1. bare β-Si3N4(10-10), C atom (in C2H5Zn; bonded to 3 H and C) of reacted ZnEt2 (split into C2H5Zn (on N) and C2H5 (on Si)), coverage 0.76 per nm²: r2SCAN ΔSCF on r2SCAN+rVV10 geometries (remark: its lab check passed, but had no case like this; other products may be lower) E_B(C 1s) (adsorbate-free surface E_vac = 0, calibrated to one experimental line) 289.88 eV
2. bare monoclinic HfO2(-111), C atom (bonded to 3 H and Si; one of 3 alike) of intact adsorbed SiMe3(OMe), coverage 0.76 per nm²: HSE06 ΔSCF on r2SCAN+rVV10 geometries (remark: its lab check passed, but had no case like this) E_B(C 1s) (adsorbate-free surface E_vac = 0, calibrated to one experimental line) 290.21 eV
3. bare m-ZrO2(-111) surface, C atom (bonded to 3 H and C) of intact adsorbed EtCOOH, adsorbed at an areal density of 0.75/nm²: r2SCAN ΔSCF on r2SCAN+rVV10 geometries (remark: its lab check passed, but had no case like this; at best metastable, as a reacted form is lower; a bond of the surface opens) E_B(C 1s) (adsorbate-free surface E_vac = 0, calibrated to one experimental line) 289.75 eV
4. O-covered Mo(110) (0.50 ML, threefold sites, 2×1), C atom (in C2H6In; bonded to 3 H and In; one of 2 alike) of the adsorbed product of the step InMe3 → InMe2* + Me*, adsorbed at an areal density of 0.89/nm²: PBEsol ΔSCF on r2SCAN+rVV10 geometries (remark: its lab check passed, but had no case like this; the product may have lower forms) E_B(C 1s) (E_F = 0, calibrated to one experimental line) 284.15 eV
5. surface-hydroxylated (0001) α-Al2O3 (areal density of bridging OH = 15.3 nm⁻²), C atom (in C4H10O2Si; bonded to 2 H, O and C; one of 2 alike) of the adsorbed product of the step O-H* + O-Si(OEt)3* → (O)2Si(OEt)2* + EtOH (earlier: Si(OEt)4 binds at O-H and loses OEt as EtOH), adsorbed at an areal density of 0.73/nm²: HSE06 ΔSCF on r2SCAN+rVV10 geometries (remark: its lab check passed, but had no case like this; the product may have lower forms) E_B(C 1s) (adsorbate-free surface E_vac = 0, calibrated to one experimental line) 291.17 eV
6. α-cristobalite SiO2(101) with 4.9 single silanols per nm², C atom (in a molecule with no bond to the surface; bonded to H, 2 C and Ru; one of 5 alike) of intact adsorbed RuCpEt(CO)2, coverage 0.61 per nm²: r2SCAN ΔSCF on r2SCAN+rVV10 geometries (remark: its lab check passed, but had no case like this) E_B(C 1s) (adsorbate-free surface E_vac = 0, calibrated to one experimental line) 290.73 eV
7. bare Si(100), with buckled dimers (p(2×2)), C atom (in C6H18N3Ti; bonded to 3 H and N; C-N 1.48 Å) of the adsorbed product of the step Ti(NMe2)4 → Ti(NMe2)3* + NMe2*, coverage 0.85 per nm²: HSE06 ΔSCF on r2SCAN+rVV10 geometries (remark: its lab check passed, but had no case like this; the product may have lower forms) E_B(C 1s) (adsorbate-free surface E_vac = 0, calibrated to one experimental line) 291.29 eV
8. TiN(111), with a full layer of NH in the places of the next N, C atom (in C2H6Ga; bonded to 3 H and Ga; one of 2 alike) of the adsorbed product of the step N-H* + GaMe3 → N-GaMe2* + CH4, coverage 1.08 per nm²: RPBE ΔSCF on r2SCAN+rVV10 geometries (remark: its lab check passed, but had no case like this; an idealized termination; the product may have lower forms; the hole is probably overscreened in this small cell) E_B(C 1s) (E_F = 0, calibrated to one experimental line) 284.42 eV
9. (0001) face of hexagonal-phase La2O3 after hydroxylation, with OH at an areal density of 10.0 nm⁻², C atom (in C4H10AlO; bonded to 3 H and C; one of 2 alike) of the adsorbed product of the step O-H* + AlMe2(OiPr) → O-AlMe(OiPr)* + CH4, adsorbed at an areal density of 0.83/nm²: HSE06 ΔSCF on r2SCAN+rVV10 geometries (remark: its lab check passed, but had no case like this; one of several forms of this termination; the surface is metastable, as it has a lower form; the product may have lower forms; a little less sure, as it converged slowly) E_B(C 1s) (adsorbate-free surface E_vac = 0, calibrated to one experimental line) 289.02 eV
10. uncovered (111) face of iridium, C atom (bonded to 3 H and C; one of 4 alike) of intact adsorbed SiH2(NEt2)2, adsorbed at an areal density of 0.63/nm²: r2SCAN ΔSCF on r2SCAN+rVV10 geometries (remark: its lab check passed, but had no case like this; at best metastable, as a reacted form is lower) E_B(C 1s) (E_F = 0, calibrated to one experimental line) 284.13 eV
11. uncovered (0001) face of ruthenium, C atom (bonded to 2 H, C and P) of intact adsorbed BuPO3H2, adsorbed at an areal density of 0.63/nm²: r2SCAN ΔSCF on r2SCAN+rVV10 geometries (remark: its lab check passed, but had no case like this) E_B(C 1s) (E_F = 0, calibrated to one experimental line) 285.02 eV
12. bare Cu(111), C atom (bonded to 3 H and S; one of 2 alike) of intact adsorbed Me2S2, coverage 1.14 per nm²: r2SCAN ΔSCF on r2SCAN+rVV10 geometries (remark: its lab check passed, but had no case like this; at best metastable, as a reacted form is lower) E_B(C 1s) (E_F = 0, calibrated to one experimental line) 285.53 eV
13. bare C54-TiSi2(001), C atom (bonded to H, 2 C and Ru; one of 3 alike) of intact adsorbed RuCp2, coverage 0.64 per nm²: PBEsol ΔSCF on r2SCAN+rVV10 geometries (remark: its lab check passed, but had no case like this; the thin slab distorts; the surface is metastable, as it has a lower form; partly dissociated, with a bond stretched by over 18%; a bond of the surface opens) E_B(C 1s) (E_F = 0, calibrated to one experimental line) 284.29 eV
14. ZnO(10-10) (wurtzite, clean surface), C atom (in C3H7O; bonded to 3 H and C; one of 2 alike) of the adsorbed product of the step Ti(OiPr)4 → Ti(OiPr)3* + OiPr*, adsorbed at an areal density of 0.75/nm²: PBEsol ΔSCF on r2SCAN+rVV10 geometries (remark: its lab check passed, but had no case like this; the product may have lower forms) E_B(C 1s) (adsorbate-free surface E_vac = 0, calibrated to one experimental line) 289.81 eV
15. (2×1)-reconstructed Ge(100) surface with one Ge–SH and one Ge–H per dimer, all Ge–SH on the same side of the row, C atom (in C2H5Zn; bonded to 3 H and C) of the adsorbed product of the step S-H* + ZnEt2 → S-ZnEt* + C2H6, adsorbed at an areal density of 0.78/nm²: HSE06 ΔSCF on r2SCAN+rVV10 geometries (remark: its lab check passed, but had no case like this; the product may have lower forms) E_B(C 1s) (adsorbate-free surface E_vac = 0, calibrated to one experimental line) 289.34 eV
16. AlN(0001) slab with a mixed top termination of 75% Al–OH and 25% Al–H2O, C atom (in C2H8N, which has no bond to the surface; bonded to 3 H and N; one of 2 alike) of reacted HNMe2 (turned into C2H8N (with H from the slab, with no bond to the surface)), adsorbed at an areal density of 1.00/nm²: PBEsol ΔSCF on r2SCAN+rVV10 geometries (remark: its lab check passed, but had no case like this; the slab has an unscreened polarization field; the surface is metastable, as it has a lower form; the slab's own field lowers the top's lines by roughly 0.55 eV against the substrate's; other products may be lower) E_B(C 1s) (adsorbate-free surface E_vac = 0, calibrated to one experimental line) 291.60 eV
17. pristine Cu2O(111), C atom (bonded to 3 H and N; one of 4 alike) of intact adsorbed SiMe2(NMe2)2, adsorbed at an areal density of 0.81/nm²: HSE06 ΔSCF on r2SCAN+rVV10 geometries (remark: its lab check passed, but had no case like this; another termination may be more stable; the surface is metastable, as it has a lower form) E_B(C 1s) (adsorbate-free surface E_vac = 0, calibrated to one experimental line) 290.96 eV
18. uncovered (110) face of tantalum, C atom (in CH3; bonded to 3 H, and to 3 Ta of the surface) of reacted AlMe3 (split into C2H5Al (on Ta), H (on Ta) and CH3 (on Ta)), adsorbed at an areal density of 0.81/nm²: RPBE ΔSCF on r2SCAN+rVV10 geometries (remark: its lab check passed, but had no case like this; other products may be lower) E_B(C 1s) (E_F = 0, calibrated to one experimental line) 284.17 eV
19. bare β-Ga2O3(010), C atom (in CH3; bonded to 3 H, and to Ga of the surface) of reacted AlMe3 (split into C2H6Al (on Ga and O) and CH3 (on Ga)), coverage 0.73 per nm²: HSE06 ΔSCF on r2SCAN+rVV10 geometries (remark: its lab check passed, but had no case like this; the surface is metastable, as it has a lower form; other products may be lower) E_B(C 1s) (adsorbate-free surface E_vac = 0, calibrated to one experimental line) 289.27 eV
20. adsorbate-free (100) surface of Si0.5Ge0.5 with p(2×2)-ordered tilted dimers, C atom (bonded to 3 H and C) of intact adsorbed EtOH, adsorbed at an areal density of 0.82/nm²: HSE06 ΔSCF on r2SCAN+rVV10 geometries (remark: one random arrangement of the alloy) E_B(C 1s) (adsorbate-free surface E_vac = 0, calibrated to one experimental line) 290.73 eV
21. hydroxylated anatase TiO2(001) slab with 4.7 terminally bound OH per nm² of surface, C atom (in C2H5O; bonded to 3 H and C) of the adsorbed product of the step OH* + EtOH → OEt* + H2O, adsorbed at an areal density of 0.78/nm²: PBEsol ΔSCF on r2SCAN+rVV10 geometries (remark: the real surface's full reconstruction is left out; the product may have lower forms) E_B(C 1s) (adsorbate-free surface E_vac = 0, calibrated to one experimental line) 290.04 eV
22. uncovered, distorted (100) face of TaN in its cubic phase, C atom (bonded to H, O and 2 C; one of 4 alike) of intact adsorbed Ti(OiPr)4, adsorbed at an areal density of 0.65/nm²: r2SCAN ΔSCF on r2SCAN+rVV10 geometries (remark: its lab check passed, but had no case like this; the thin slab distorts; the surface is metastable, as it has a lower form; the slab is probably too thin, so it may be 0.4 eV off; the hole is probably overscreened in this small cell) E_B(C 1s) (E_F = 0, calibrated to one experimental line) 287.41 eV
23. O-covered W(110) (0.50 ML, threefold sites, 2×1), C atom (in C3H9Si; bonded to 3 H and Si; one of 3 alike) of reacted SiMe3Cl (split into C3H9Si (on O) and Cl (on W)), adsorbed at an areal density of 0.88/nm²: r2SCAN ΔSCF on r2SCAN+rVV10 geometries (remark: its lab check passed, but had no case like this; other products may be lower) E_B(C 1s) (E_F = 0, calibrated to one experimental line) 284.11 eV
24. unpassivated diamond (100) 2×1 with symmetric dimers, C atom (bonded to 3 H and C) of intact adsorbed acetic acid, adsorbed at an areal density of 0.99/nm²: r2SCAN ΔSCF on r2SCAN+rVV10 geometries (remark: a lower magnetic state wasn't used; at best metastable, as a reacted form is lower) E_B(C 1s) (adsorbate-free surface E_vac = 0, calibrated to one experimental line) 289.76 eV, C 1s CLS relative to the substrate component -1.20 eV, C 1s CLS in the initial-state approximation, relative to the substrate peak -2.39 eV, final-state contribution to the C 1s core-level shift relative to the substrate peak 1.19 eV